Relaxed structures from a DFT study of Br on As's site in Al8SbAs7 (F-43m)

They can include metastable forms and reference structures, such as a clean host or a free molecule. Learned potentials proposed many of the starting structures, and made any amorphous part.

A periodic cell (Al32As27BrSb4, charge +2), relaxed in r2SCAN:
64
Lattice="0 11.485 0 -11.485 0 0 0 0 11.485" pbc="T T T"
As -5.734 0.008 0.001
As -8.61 2.874 -0.001
As -2.858 2.878 0.005
As -11.475 5.75 0.001
Sb -5.731 5.752 0.004
As -8.606 8.625 0.005
Al -4.292 1.429 1.419
Al -1.411 4.306 1.421
Al -10.054 7.191 1.419
Al -7.178 10.072 1.421
Al -9.984 1.499 1.498
Al -7.229 4.254 1.47
Al -4.232 7.251 1.464
Al -1.477 10.006 1.49
As -8.606 0.002 2.87
As -2.852 0.021 2.862
As -11.481 2.878 2.869
As -5.756 2.859 2.856
As -8.624 5.727 2.855
As -2.838 5.781 2.852
As -11.462 8.631 2.862
As -5.702 8.645 2.851
Al -4.125 4.149 4.133
Al -7.335 7.358 4.133
Al -1.451 7.251 4.245
Al -4.232 10.032 4.245
Al -1.411 1.431 4.302
Al -7.228 1.474 4.254
Al -10.009 4.255 4.254
Al -10.053 10.072 4.302
As -11.475 0.008 5.74
Sb -5.729 0.006 5.746
As -8.627 2.856 5.725
Sb -11.477 5.754 5.746
As -2.838 8.645 5.715
As -2.846 2.863 5.767
Br -5.762 5.721 5.754
As -8.621 8.637 5.766
Al -10.061 1.422 7.193
Al -4.24 1.478 7.243
Al -1.461 4.258 7.241
Al -10.005 7.243 7.243
Al -7.225 10.022 7.24
Al -1.409 10.075 7.189
Al -7.337 4.146 7.345
Al -4.119 7.364 7.348
As -8.609 0.011 8.618
As -2.857 0.002 8.618
As -11.472 2.874 8.619
As -5.717 2.859 8.637
As -2.846 5.731 8.635
As -8.624 5.766 8.637
As -11.482 8.627 8.619
As -5.752 8.638 8.635
Al -1.484 1.5 9.996
Al -4.242 4.256 10.018
Al -7.227 7.241 10.018
Al -9.983 9.999 9.995
Al -7.185 1.423 10.07
Al -10.06 4.299 10.07
Al -1.409 7.193 10.067
Al -4.29 10.075 10.067
Sb -11.471 0.011 11.483
As -2.851 8.633 11.475

A periodic cell (Al32As27BrSb4), relaxed in r2SCAN:
64
Lattice="0 11.485 0 -11.485 0 0 0 0 11.485" pbc="T T T"
As -2.865 2.877 0.013
As -8.605 8.619 0.014
As -2.857 8.627 0.011
Al -4.298 1.426 1.416
Al -1.41 4.303 1.414
Al -10.058 7.185 1.415
Al -7.18 10.075 1.414
Al -9.993 1.49 1.486
Al -7.23 4.253 1.465
Al -4.231 7.251 1.484
Al -1.493 9.99 1.513
As -5.757 2.854 2.845
As -8.63 5.727 2.844
As -5.731 8.639 2.848
As -2.866 0.026 2.866
As -0.001 2.868 2.867
As -2.844 5.752 2.85
As -11.457 8.618 2.866
As -8.616 11.482 2.868
Al -4.16 4.151 4.141
Al -7.333 7.323 4.141
Al -7.237 1.475 4.246
Al -10.007 4.247 4.247
Al -1.47 7.246 4.234
Al -4.239 10.013 4.233
Al -1.413 1.412 4.309
Al -10.072 10.07 4.31
Sb -5.74 0 5.743
As -8.639 2.843 5.725
As -2.851 2.858 5.736
Br -5.84 5.642 5.665
Sb 0.001 5.742 5.742
As -8.625 8.632 5.736
As -2.86 8.625 5.657
As -0.027 11.457 5.778
Al -10.074 1.409 7.182
Al -4.248 1.501 7.238
Al -1.471 4.226 7.241
Al -9.983 7.236 7.237
Al -7.257 10.013 7.241
Al -1.492 9.99 7.223
Al -7.318 4.165 7.29
Al -3.59 7.894 7.884
As -8.618 0.025 8.612
As -2.875 0.036 8.613
As -11.458 2.865 8.612
As -5.737 2.875 8.62
As -8.609 5.746 8.618
As -2.83 5.681 8.62
As -11.447 8.608 8.615
As -5.802 8.653 8.619
Al -1.496 1.513 9.988
Al -4.228 4.25 9.997
Al -1.46 7.204 10.014
Al -7.234 7.255 9.996
Al -9.971 9.988 9.989
Al -4.278 10.023 10.012
Al -7.18 1.424 10.063
Al -10.059 4.303 10.062
As -5.714 -0.001 11.467
As -8.612 2.872 11.475
Sb -5.731 5.753 11.477
As 0.001 5.767 11.468
Sb -0.002 11.482 11.479

A periodic cell (Al32As27BrSb4, charge +1, atomic moments summing to 0.2 μB), relaxed in r2SCAN:
64
Lattice="0 11.485 0 -11.485 0 0 0 0 11.485" pbc="T T T"
As -2.855 2.878 0.011
Sb -5.73 5.748 0.002
As -11.473 5.751 -0.001
As -8.606 8.627 0.009
Al -4.291 1.432 1.423
Al -1.413 4.304 1.429
Al -10.048 7.19 1.425
Al -7.176 10.063 1.427
Al -9.97 1.505 1.502
Al -7.232 4.248 1.481
Al -4.221 7.253 1.467
Al -1.482 10.001 1.492
As -2.831 5.779 2.848
As -5.7 8.643 2.844
As -2.852 0.025 2.861
As -11.48 2.875 2.866
As -5.748 2.856 2.852
As -8.626 5.731 2.853
As -11.458 8.631 2.861
As -8.6 11.483 2.869
Al -4.109 4.13 4.122
Al -7.35 7.37 4.119
Al -7.232 1.484 4.247
Al -9.999 4.246 4.246
Al -1.456 7.256 4.24
Al -4.226 10.021 4.236
Al -1.415 1.435 4.3
Al -10.047 10.067 4.3
As -11.474 0.008 5.739
Sb -5.73 0.002 5.743
As -8.623 2.857 5.729
Sb -11.475 5.748 5.746
As -2.836 8.644 5.716
As -2.842 2.854 5.762
Br -5.751 5.736 5.758
As -8.626 8.638 5.759
Al -10.059 1.427 7.194
Al -4.23 1.478 7.245
Al -1.473 4.251 7.247
Al -9.997 7.247 7.247
Al -7.238 10.014 7.243
Al -1.416 10.064 7.187
Al -7.352 4.128 7.367
Al -4.118 7.365 7.358
As -8.61 0.015 8.619
As -11.469 2.878 8.617
As -5.713 2.853 8.634
As -2.847 5.734 8.639
As -8.622 5.767 8.638
As -11.483 8.624 8.614
As -5.754 8.64 8.633
As -2.853 11.483 8.617
Al -1.489 1.506 9.99
Al -4.235 4.244 10.011
Al -7.233 7.249 10.013
Al -9.98 9.99 9.988
Al -7.183 1.425 10.066
Al -10.054 4.299 10.066
Al -1.415 7.191 10.059
Al -4.293 10.065 10.056
Sb -11.466 0.016 11.482
As -5.73 0.006 11.482
As -8.605 2.877 11.477
As -2.851 8.632 11.467

A periodic cell (Al32As27BrSb4, charge +2), relaxed in r2SCAN:
64
Lattice="0 11.485 0 -11.485 0 0 0 0 11.485" pbc="T T T"
As -8.606 8.611 0.001
Al -4.124 1.257 1.247
Al -7.416 4.417 1.318
Al -1.4 4.311 1.424
Al -10.064 7.189 1.418
Al -7.171 10.03 1.431
Al -10.019 1.493 1.497
Al -4.242 7.266 1.495
Al -1.479 9.979 1.477
As -2.839 5.761 2.841
As -8.641 11.456 2.843
Br -5.759 2.848 2.867
As -0.009 2.873 2.869
As -8.638 5.761 2.897
As -11.478 8.615 2.865
As -5.748 8.613 2.869
As -2.851 11.475 2.888
Al -10.017 4.243 4.248
Al -4.248 9.969 4.24
Al -1.406 1.43 4.308
Al -7.172 7.193 4.307
Al -1.474 7.254 4.262
Al -10.071 10.032 4.324
Al -7.419 1.325 4.409
Al -4.099 4.511 4.5
Sb -11.483 5.744 5.741
As -8.609 8.612 5.735
As -2.871 8.618 5.745
Sb -5.707 11.479 5.745
As -0.001 11.482 5.742
As -8.637 2.895 5.765
As -2.847 2.851 5.753
As -5.76 5.757 5.757
Al -10.069 1.414 7.189
Al -7.169 4.306 7.194
Al -1.475 4.261 7.248
Al -9.987 7.235 7.237
Al -4.301 7.192 7.188
Al -7.241 9.988 7.235
Al -1.428 10.049 7.175
Al -4.25 1.5 7.256
As -8.61 0.002 8.61
As -11.477 2.87 8.61
As -5.747 2.87 8.614
As -8.606 5.737 8.612
As -2.865 5.754 8.608
As -11.482 8.615 8.608
As -5.741 8.614 8.612
As -2.871 11.48 8.607
Al -7.174 1.429 10.03
Al -1.477 1.477 9.974
Al -4.241 4.246 9.96
Al -10.066 4.32 10.033
Al -7.237 7.233 9.989
Al -1.422 7.179 10.046
Al -9.988 9.986 9.987
Al -4.301 10.039 10.035
As -8.641 2.841 11.46
As -2.846 2.895 11.466
As -11.478 5.747 11.477
Sb -5.694 5.749 11.476
As -2.865 8.615 11.47
Sb -11.48 11.481 11.479
As -5.761 11.468 11.466

A periodic cell (Al32As27BrSb4), relaxed in r2SCAN:
64
Lattice="0 11.485 0 -11.485 0 0 0 0 11.485" pbc="T T T"
As -5.717 0.014 0.022
As -2.931 8.544 0.002
As -8.588 8.612 0.001
Sb -5.943 5.469 0.273
Al -3.938 1.222 1.231
Al -10.073 1.413 1.428
Al -1.355 4.316 1.426
Al -10.033 7.185 1.435
Al -7.173 10.043 1.448
Al -4.337 7.145 1.482
Al -1.486 9.873 1.485
Al -7.592 3.838 1.903
As -2.765 5.814 2.839
As -8.675 11.442 2.813
Br -4.875 2.809 2.936
As -11.459 2.867 2.874
As -8.693 5.786 2.941
As -11.438 8.605 2.88
As -5.743 8.607 2.875
As -2.762 11.394 2.898
Al -7.534 1.89 3.852
Al -1.368 1.42 4.321
Al -10.072 4.314 4.328
Al -7.176 7.173 4.305
Al -1.487 7.327 4.272
Al -10.028 10.04 4.318
Al -4.33 10.061 4.268
Al -3.938 4.509 4.519
Sb -5.925 0.225 5.519
As -5.716 5.72 5.728
As -8.589 8.61 5.75
As -2.761 2.844 5.833
As -8.675 2.93 5.784
Sb -0.085 5.797 5.817
As -2.928 8.667 5.751
As -11.45 11.466 5.761
Al -10.027 1.425 7.187
Al -4.329 1.474 7.166
Al -7.173 4.294 7.183
Al -4.315 7.185 7.2
Al -7.192 10.055 7.171
Al -1.442 10.054 7.173
Al -9.976 7.249 7.253
Al -1.485 4.257 7.353
As -11.439 2.861 8.622
As -5.743 2.866 8.619
As -8.589 5.74 8.616
As -5.766 8.595 8.631
As -0.015 8.612 8.616
As -8.589 11.477 8.616
As -2.928 11.475 8.56
As -2.931 5.74 8.682
Al -1.487 1.47 9.9
Al -10.033 4.306 10.042
Al -9.975 9.973 9.978
Al -4.315 10.026 10.041
Al -7.176 1.437 10.053
Al -4.337 4.26 10.08
Al -7.202 7.134 10.093
Al -1.444 7.168 10.059
As -8.694 2.799 11.44
As -2.766 2.903 11.413
Sb -0.086 11.409 11.43
As -11.447 5.761 11.466

A periodic cell (Al32As27BrSb4, charge -2), relaxed in r2SCAN with forces of up to 0.13 eV/Å left:
64
Lattice="0 11.485 0 -11.485 0 0 0 0 11.485" pbc="T T T"
As -5.887 0.05 0.003
As -2.916 8.521 0.007
Sb -5.928 5.498 0.242
Al -3.534 0.616 0.643
Al -10.075 1.433 1.435
Al -1.422 4.315 1.427
Al -10.047 7.17 1.434
Al -7.231 10.055 1.412
Al -4.323 7.147 1.482
Al -1.532 9.934 1.474
Al -7.507 3.828 1.896
As -8.684 11.461 2.83
As -0.007 2.878 2.878
As -8.671 5.774 2.925
As -2.776 5.835 2.878
As -11.44 8.631 2.864
As -5.764 8.626 2.85
As -2.797 11.45 2.912
Br -4.821 2.887 2.968
Al -7.462 1.893 3.831
Al -4.319 10.072 4.24
Al -1.421 1.435 4.335
Al -10.071 4.314 4.309
Al -7.187 7.189 4.303
Al -1.479 7.345 4.269
Al -10.037 10.055 4.319
Al -4.019 4.504 4.504
Sb -5.91 0.23 5.506
As -11.467 0.003 5.749
As -2.936 8.668 5.742
As -8.666 2.93 5.757
As -2.77 2.896 5.844
As -5.74 5.76 5.75
Sb -0.074 5.807 5.807
As -8.59 8.634 5.754
Al -4.329 1.501 7.15
Al -10.044 1.441 7.162
Al -7.197 4.314 7.178
Al -4.335 7.214 7.214
Al -7.167 10.059 7.179
Al -1.464 10.075 7.153
Al -9.983 7.268 7.253
Al -1.481 4.278 7.357
As -2.929 0.022 8.518
As -11.444 2.867 8.629
As -5.784 2.864 8.613
As -8.596 5.768 8.621
As -0.048 8.612 8.613
As -8.631 11.473 8.569
As -2.947 5.739 8.669
As -5.698 8.673 8.675
Al -1.529 1.482 9.933
Al -7.268 1.429 10.037
Al -10.047 4.328 10.048
Al -9.992 9.977 9.972
Al -4.34 4.241 10.075
Al -1.468 7.14 10.073
Al -7.174 7.174 10.064
Al -4.225 10.196 10.199
As -2.827 2.901 11.446
Sb -0.068 11.428 11.427
As -8.71 2.841 11.451
As -11.472 5.745 11.479
As -8.62 8.586 11.467

A periodic cell (Al32As27BrSb4, charge -1, atomic moments summing to 0.3 μB), relaxed in r2SCAN with forces of up to 0.11 eV/Å left:
64
Lattice="0 11.485 0 -11.485 0 0 0 0 11.485" pbc="T T T"
As -2.933 8.558 0.005
Sb -5.932 5.497 0.254
Al -3.672 0.832 0.836
Al -10.07 1.434 1.435
Al -1.398 4.327 1.434
Al -10.041 7.176 1.432
Al -7.211 10.047 1.434
Al -4.33 7.159 1.483
Al -1.507 9.917 1.487
Al -7.52 3.835 1.903
As -8.674 11.464 2.824
Br -4.814 2.844 2.93
As -11.48 2.881 2.875
As -8.678 5.778 2.926
As -2.78 5.833 2.865
As -11.439 8.619 2.866
As -5.762 8.62 2.865
As -2.778 11.421 2.92
Al -7.47 1.902 3.84
Al -1.403 1.446 4.331
Al -10.071 4.32 4.315
Al -7.19 7.182 4.305
Al -1.486 7.343 4.268
Al -10.04 10.057 4.311
Al -4.332 10.066 4.254
Al -4.015 4.482 4.481
Sb -5.912 0.234 5.513
As -5.733 5.74 5.731
As -8.598 8.63 5.746
As -2.936 8.672 5.746
As -11.469 -0.001 5.751
As -8.668 2.932 5.762
As -2.772 2.884 5.841
Sb -0.078 5.811 5.809
Al -10.037 1.438 7.164
Al -4.327 1.497 7.161
Al -7.191 4.31 7.175
Al -4.327 7.193 7.193
Al -7.19 10.066 7.165
Al -1.459 10.072 7.166
Al -9.984 7.267 7.254
Al -1.481 4.275 7.353
As -2.935 0.012 8.551
As -11.439 2.865 8.618
As -5.769 2.874 8.614
As -8.602 5.754 8.617
As -5.747 8.62 8.63
As -0.035 8.621 8.616
As -8.615 11.482 8.589
As -2.939 5.75 8.672
Al -1.507 1.488 9.919
Al -7.226 1.442 10.039
Al -10.047 4.318 10.047
Al -9.987 9.984 9.975
Al -4.344 4.264 10.07
Al -7.198 7.153 10.076
Al -1.463 7.17 10.067
Al -4.313 10.079 10.076
As -2.792 2.926 11.414
Sb -0.074 11.43 11.431
As -5.816 0.002 11.465
As -8.695 2.83 11.451
As -11.47 5.759 11.472
As -8.61 8.602 11.474

A periodic cell (Al32As27BrSb4, charge +1, atomic moments summing to 0.2 μB), relaxed in r2SCAN:
64
Lattice="0 11.485 0 -11.485 0 0 0 0 11.485" pbc="T T T"
Sb -5.73 5.737 0.002
Al -4.086 1.225 1.222
Al -1.408 4.318 1.419
Al -7.441 4.385 1.35
Al -10.055 7.19 1.414
Al -7.172 10.038 1.422
Al -10.017 1.491 1.486
Al -4.249 7.252 1.486
Al -1.484 9.974 1.476
As -2.833 5.772 2.84
As -8.636 11.463 2.835
Br -5.813 2.868 2.86
As -0.011 2.874 2.863
As -8.651 5.777 2.893
As -11.463 8.624 2.855
As -5.75 8.613 2.863
As -2.844 11.463 2.882
Al -10.015 4.251 4.245
Al -1.468 7.263 4.247
Al -4.252 9.975 4.238
Al -1.417 1.431 4.305
Al -7.177 7.19 4.306
Al -10.059 10.043 4.316
Al -7.403 1.37 4.365
Al -4.076 4.523 4.52
As -11.481 0.003 5.736
Sb -5.724 0.008 5.728
Sb 0 5.748 5.74
As -8.611 8.617 5.73
As -2.868 8.621 5.735
As -8.634 2.901 5.759
As -2.841 2.854 5.76
As -5.753 5.766 5.756
Al -10.059 1.422 7.18
Al -4.25 1.498 7.247
Al -7.172 4.316 7.185
Al -1.483 4.261 7.248
Al -9.988 7.239 7.231
Al -4.299 7.189 7.176
Al -7.242 9.994 7.228
Al -1.431 10.056 7.166
As -8.611 0.006 8.604
As -2.867 0.002 8.602
As -11.463 2.882 8.6
As -5.75 2.873 8.608
As -8.604 5.747 8.607
As -2.874 5.754 8.608
As -5.734 8.623 8.601
As -0.002 8.618 8.604
Al -7.178 1.431 10.031
Al -1.469 1.491 9.961
Al -10.054 4.324 10.032
Al -4.251 4.252 9.97
Al -7.228 7.24 9.983
Al -1.431 7.178 10.044
Al -9.988 9.99 9.984
Al -4.299 10.048 10.034
As -8.652 2.842 11.445
As -2.836 2.897 11.451
As -11.476 5.751 11.471
As -8.603 8.615 11.477
As -2.874 8.614 11.468
As -5.753 11.467 11.457
Sb -0.001 11.482 11.474

A periodic cell (Al32As27BrSb4, charge +1, atomic moments summing to 0.2 μB), relaxed in r2SCAN:
64
Lattice="0 11.485 0 -11.485 0 0 0 0 11.485" pbc="T T T"
Sb -5.737 5.749 0.004
Al -4.015 1.163 1.149
Al -1.416 4.331 1.422
Al -7.447 4.404 1.354
Al -10.06 7.198 1.418
Al -7.182 10.05 1.426
Al -10.024 1.502 1.49
Al -4.257 7.265 1.487
Al -1.489 9.985 1.48
As -2.851 5.776 2.844
As -8.639 11.48 2.842
Br -5.83 2.925 2.912
As -0.021 2.885 2.867
As -8.658 5.787 2.901
As -11.471 8.629 2.857
As -5.762 8.623 2.865
As -2.846 11.466 2.895
Al -1.484 7.271 4.249
Al -4.264 9.981 4.24
Al -1.425 1.442 4.311
Al -10.03 4.265 4.25
Al -7.189 7.204 4.314
Al -10.069 10.055 4.318
Al -7.408 1.39 4.375
Al -4.126 4.504 4.491
Sb -5.733 0.013 5.73
As -0.004 0.013 5.739
Sb -0.013 5.764 5.744
As -8.623 8.634 5.736
As -2.877 8.632 5.738
As -8.649 2.916 5.764
As -2.858 2.866 5.756
As -5.764 5.774 5.755
Al -10.068 1.432 7.181
Al -4.261 1.507 7.246
Al -7.183 4.33 7.189
Al -1.494 4.272 7.246
Al -4.308 7.196 7.174
Al -9.998 7.252 7.237
Al -7.252 10.006 7.234
Al -1.44 10.068 7.169
As -8.622 0.02 8.609
As -2.877 0.014 8.602
As -11.471 2.894 8.598
As -5.76 2.885 8.609
As -8.615 5.758 8.612
As -2.883 5.764 8.609
As -5.741 8.63 8.599
As -0.013 8.629 8.608
Al -7.185 1.441 10.035
Al -1.471 1.499 9.959
Al -10.064 4.335 10.039
Al -4.263 4.263 9.97
Al -1.442 7.187 10.048
Al -7.237 7.251 9.985
Al -9.996 10 9.986
Al -4.307 10.056 10.034
As -2.834 2.915 11.441
Sb -0.005 0.007 11.477
As -8.656 2.853 11.451
As -0.001 5.764 11.476
As -8.612 8.626 11.48
As -2.88 8.626 11.471
As -5.766 11.471 11.453

A periodic cell (Al32As27BrSb4, charge -1, atomic moments summing to 0.2 μB), relaxed in r2SCAN with forces of up to 0.13 eV/Å left:
64
Lattice="0 11.485 0 -11.485 0 0 0 0 11.485" pbc="T T T"
As -5.767 0.027 0.02
As -8.628 8.634 0.007
As -2.964 8.581 0.013
Sb -5.971 5.52 0.264
Al -3.999 1.228 1.219
Al -10.102 1.45 1.443
Al -1.415 4.339 1.431
Al -10.069 7.205 1.445
Al -4.369 7.176 1.489
Al -1.522 9.917 1.485
Al -7.219 10.071 1.452
Al -7.571 3.859 1.927
As -8.704 11.478 2.826
Br -4.867 2.87 2.918
As -0.022 2.893 2.887
As -8.717 5.801 2.939
As -2.807 5.842 2.85
As -11.473 8.639 2.888
As -5.786 8.635 2.887
As -2.806 11.425 2.895
Al -7.545 1.925 3.863
Al -1.422 1.433 4.333
Al -10.101 4.338 4.332
Al -7.23 7.201 4.321
Al -1.528 7.346 4.279
Al -10.06 10.076 4.327
Al -4.362 10.093 4.273
Al -3.943 4.636 4.628
Sb -5.946 0.265 5.519
As -0.001 0.008 5.769
As -2.806 2.868 5.828
As -8.709 2.952 5.792
As -5.79 5.768 5.757
Sb -0.106 5.832 5.821
As -8.624 8.654 5.764
As -2.964 8.696 5.755
Al -10.067 1.453 7.193
Al -4.362 1.507 7.175
Al -7.223 4.327 7.198
Al -4.348 7.194 7.19
Al -7.22 10.099 7.175
Al -1.486 10.085 7.178
Al -1.53 4.293 7.336
Al -10.005 7.28 7.263
As -8.627 0.022 8.617
As -2.963 0.023 8.571
As -11.473 2.902 8.625
As -5.786 2.894 8.633
As -8.624 5.777 8.636
As -5.78 8.633 8.626
As -0.056 8.637 8.627
As -2.962 5.765 8.684
Al -1.522 1.502 9.909
Al -10.009 10.002 9.986
Al -7.221 1.456 10.07
Al -10.064 4.336 10.064
Al -4.367 4.292 10.091
Al -7.226 7.18 10.091
Al -1.488 7.187 10.078
Al -4.353 10.066 10.06
As -2.809 2.916 11.417
Sb -0.109 11.448 11.434
As -8.711 2.839 11.467
As -0.003 5.782 11.483

A periodic cell (Al32As27BrSb4, charge -1, atomic moments summing to 0.2 μB), relaxed in r2SCAN with forces of up to 0.12 eV/Å left:
64
Lattice="0 11.485 0 -11.485 0 0 0 0 11.485" pbc="T T T"
Sb -5.932 5.474 0.268
Al -3.929 1.131 1.14
Al -10.082 1.422 1.427
Al -1.399 4.318 1.425
Al -10.039 7.166 1.428
Al -7.203 10.041 1.437
Al -4.335 7.154 1.471
Al -1.49 9.884 1.472
Al -7.552 3.831 1.906
As -8.68 11.457 2.816
Br -4.79 2.819 2.918
As -0.003 2.868 2.87
As -8.688 5.771 2.93
As -2.786 5.821 2.851
As -11.438 8.604 2.87
As -5.762 8.607 2.866
As -2.768 11.389 2.883
Al -7.49 1.89 3.847
Al -1.407 1.423 4.327
Al -10.082 4.308 4.315
Al -7.197 7.174 4.31
Al -1.496 7.324 4.268
Al -10.041 10.051 4.313
Al -4.332 10.06 4.251
Al -3.976 4.535 4.537
Sb -5.918 0.225 5.511
As -5.746 5.736 5.736
As -8.602 8.626 5.748
As -2.938 8.664 5.741
As -8.677 2.923 5.765
As -2.764 2.871 5.84
Sb -0.081 5.803 5.806
As -11.468 11.472 5.755
Al -10.037 1.425 7.172
Al -4.329 1.49 7.156
Al -7.196 4.3 7.178
Al -4.329 7.176 7.183
Al -9.983 7.253 7.25
Al -7.19 10.059 7.163
Al -1.463 10.06 7.163
Al -1.48 4.27 7.349
As -2.937 0 8.555
As -11.438 2.861 8.623
As -5.762 2.868 8.615
As -8.598 5.749 8.62
As -5.756 8.6 8.623
As -0.031 8.614 8.611
As -8.601 11.475 8.597
As -2.938 5.742 8.67
Al -1.501 1.469 9.908
Al -9.979 9.972 9.972
Al -4.326 10.046 10.049
Al -7.202 1.429 10.051
Al -10.041 4.313 10.052
Al -4.342 4.264 10.072
Al -7.191 7.132 10.088
Al -1.462 7.162 10.059
As -8.693 2.812 11.45
As -2.788 2.895 11.406
Sb -0.08 11.413 11.421
As -11.47 5.753 11.47
As -8.599 8.595 11.473
As -2.934 8.557 11.478
As -5.759 11.479 11.483

A periodic cell (Al32As27BrSb4, charge +2), relaxed in r2SCAN with forces of up to 0.14 eV/Å left:
64
Lattice="0 11.485 0 -11.485 0 0 0 0 11.485" pbc="T T T"
Sb -5.69 5.728 0.014
As -8.603 8.601 0.011
Al -4.078 1.209 1.21
Al -1.383 4.306 1.436
Al -7.394 4.378 1.363
Al -10.054 7.176 1.431
Al -7.17 10.018 1.443
Al -10.018 1.477 1.501
Al -4.241 7.264 1.5
Al -1.477 9.966 1.493
As -2.835 5.756 2.837
As -8.634 11.451 2.849
Br -5.816 2.853 2.886
As -0.001 2.864 2.877
As -8.635 5.756 2.917
As -11.466 8.608 2.876
As -5.746 8.602 2.878
As -2.847 11.463 2.909
Al -1.396 1.427 4.315
Al -10.018 4.241 4.263
Al -7.17 7.191 4.32
Al -1.474 7.251 4.265
Al -10.06 10.032 4.333
Al -4.248 9.952 4.253
Al -7.392 1.364 4.377
Al -4.076 4.534 4.535
As -8.61 8.606 5.747
Sb -5.701 11.481 5.745
As -2.847 2.833 5.765
As -8.635 2.894 5.776
Sb -11.482 5.747 5.76
As -5.765 5.759 5.779
As -2.865 8.609 5.758
As -11.481 11.474 5.752
Al -10.06 1.408 7.194
Al -7.17 4.298 7.21
Al -4.299 7.188 7.202
Al -7.241 9.986 7.241
Al -1.423 10.043 7.184
Al -4.249 1.488 7.274
Al -1.476 4.249 7.26
Al -9.981 7.234 7.256
As -11.466 2.866 8.619
As -5.746 2.863 8.625
As -8.604 5.73 8.625
As -2.86 5.749 8.617
As -5.744 8.606 8.621
As 0.001 8.608 8.619
As -8.61 11.48 8.62
As -2.865 11.468 8.618
Al -7.171 1.422 10.036
Al -1.475 1.476 9.976
Al -4.24 4.242 9.963
Al -7.233 7.22 10.006
Al -9.98 9.972 9.993
Al -4.299 10.025 10.039
Al -10.054 4.31 10.051
Al -1.42 7.171 10.055
As -8.636 2.824 11.471
As -2.835 2.905 11.471
As -11.471 5.744 11.483
As -2.86 8.609 11.477
As -5.764 11.449 11.468
Sb -11.483 11.466 11.479

A periodic cell (Al64As55BrSb8, charge +1, atomic moments summing to 0.2 μB), relaxed in r2SCAN:
128
Lattice="-11.485 0 11.485 0 11.485 11.485 -11.485 11.485 0" pbc="T T T"
As -2.874 2.87 0.009
Sb -5.744 5.743 0
As -8.616 8.611 0.003
As -8.648 11.454 2.838
As -2.872 0.006 2.874
As -5.737 2.87 2.873
As -0.02 2.871 2.872
As -8.61 5.746 2.873
As -2.874 5.735 2.874
As -11.474 8.614 2.868
As -5.749 8.604 2.87
Al -4.311 4.309 4.312
Al -7.177 7.17 4.315
Al -10.062 10.04 4.322
Al -12.923 12.913 4.318
Sb -5.746 0 5.746
As -8.612 2.871 5.748
As -2.871 2.87 5.738
Sb -11.478 5.745 5.747
As -5.742 5.741 5.743
As -14.355 8.616 5.748
As -8.606 8.616 5.738
As -11.481 11.486 5.743
Sb -0.015 5.749 5.752
As -2.874 8.613 5.753
As -8.65 14.391 5.777
Al -7.177 4.314 7.168
Al -9.982 7.245 7.242
Al -4.315 7.172 7.175
Al -7.234 9.995 7.234
Al -12.913 10.055 7.176
Al -10.06 12.909 7.191
Al -15.726 12.976 7.233
Al -12.985 15.726 7.243
As -11.477 2.861 8.619
As -5.75 2.867 8.604
As -14.355 5.746 8.617
As -8.609 5.734 8.617
As -2.873 5.748 8.616
As -17.222 8.612 8.618
As -11.487 8.614 8.615
As -5.737 8.611 8.615
As -0.008 8.61 8.615
As -14.355 11.477 8.612
As -8.604 11.489 8.611
As -2.874 11.474 8.615
As -11.471 14.357 8.611
As -5.749 14.358 8.626
As -8.617 17.224 8.618
Al -10.068 4.323 10.038
Al -7.237 7.233 9.995
Al -15.78 10.043 10.041
Al -9.981 9.988 9.986
Al -18.654 12.915 10.026
Al -12.961 12.972 9.967
Al -15.734 15.722 9.963
Al -12.915 7.178 10.053
Al -4.317 10.054 10.057
Al -7.178 12.914 10.06
Al -10.046 15.791 10.055
Al -12.919 18.656 10.057
As -8.644 2.837 11.458
As -11.486 5.741 11.486
As -14.356 8.609 11.481
As -8.607 8.61 11.492
As -2.873 8.612 11.48
As -17.239 11.464 11.464
Sb -11.479 11.481 11.481
As -5.742 11.486 11.487
Sb -0.015 11.474 11.477
As -14.321 14.377 11.457
As -8.61 14.354 11.482
Sb -17.2 17.212 11.499
As -11.478 17.228 11.483
Al -15.56 12.718 12.708
Al -12.927 4.316 12.915
Al -10.066 7.192 12.906
Al -18.657 10.029 12.916
Al -7.178 10.061 12.914
Al -4.313 12.918 12.92
Al -12.886 15.79 12.917
Al -18.91 15.867 12.853
Al -10.046 18.658 12.92
Al -15.729 7.231 12.978
Al -12.959 9.969 12.968
Al -21.516 12.977 12.98
Al -9.983 12.975 12.974
Al -7.235 15.731 12.982
Al -15.74 18.751 12.989
Al -12.987 21.473 12.988
As -14.329 17.246 14.332
As -8.646 5.772 14.391
As -11.475 8.607 14.362
As -5.749 8.625 14.361
As -14.321 11.457 14.38
As -8.612 11.479 14.356
Br -17.309 14.37 14.368
As -11.478 14.355 14.358
Al -12.988 7.238 15.731
Al -15.736 9.965 15.727
Al -7.236 12.981 15.732
Al -21.514 15.733 15.736
Al -9.982 15.738 15.737
Al -12.961 18.743 15.744
Al -15.728 21.484 15.739
Al -10.048 10.055 15.791
Al -12.884 12.917 15.79
Al -18.657 18.691 15.795
Al -18.92 12.861 15.863
Al -15.564 16.014 16.01
As -8.616 8.615 17.227
Sb -17.205 11.498 17.214
As -11.48 11.479 17.231
As -17.245 17.249 17.25
As -14.328 14.328 17.25
Al -12.918 10.052 18.66
Al -10.048 12.92 18.657
Al -12.958 15.746 18.744
Al -18.66 15.795 18.69
Al -21.476 18.721 18.723
Al -15.781 18.677 18.675
Al -18.719 21.474 18.725
Al -15.742 12.982 18.751
As -8.617 11.485 20.098
Al -12.99 12.982 21.478
Al -15.729 15.737 21.484
Al -18.722 18.723 21.476
Al -21.477 21.473 21.475
